Simulation summary

* MoCl5 adsorbed on α-cristobalite SiO2(101) with 2.4 OSiMe3 and 2.4 OH per nm², coverage 0.61 per nm², intact: rev-vdW-DF2//r²SCAN+rVV10 (remark: not checked against measurements; distant slab atoms move, so it may depend on the cell's size; one of several forms of this termination) electronic adsorption energy ΔE_ads, exothermic negative -0.57 eV
* Mo(NMe2)4 adsorbed on Si(100)-(2×1), with one OH and one H on each dimer, and every OH on the same side of the row, non-dissociative adsorption, θ = 0.85 nm⁻²: rev-vdW-DF2//r²SCAN+rVV10 (remark: not checked against measurements; the gap nearly closes, so it's sensitive to the cell and method) electronic adsorption energy ΔE_ads, exothermic negative -0.84 eV